DFT results

According to PBEsol on HSE06 geometries, the (Na$_{\mathrm{Mg}}$–Ti$_{\mathrm{Mg}}$) defect complex in periclase (MgO) (charge -1, spin 1, about C2v symmetry, nucleus: Na with 6 O at 2.21 to 2.23 Å, part of the defect, 2.96 Å from the atom with the most spin) (remark: the isotropic part lacks core polarization) has an isotropic ²³Na hyperfine coupling a of 0.23 MHz and an axial ²³Na hyperfine coupling b (A∥ = a + 2b) of 0.73 MHz.

According to PBEsol on HSE06 geometries, the (N$_{\mathrm{O}}$–Na$_{\mathrm{i}}$) defect complex in quartz (SiO$_2$) (space group P3$_2$21, trigonal) (charge -1, spin 1/2, about C1 symmetry, nucleus: Na with 3 O at 2.25 to 2.27 Å and 1 N at 2.28 Å, part of the defect, 2.8 Å from the atom with the most spin) (remark: this charge is never the stable one; the isotropic part lacks core polarization) has an isotropic ²³Na hyperfine coupling a of 111 MHz and an axial ²³Na hyperfine coupling b (A∥ = a + 2b) of 7.04 MHz.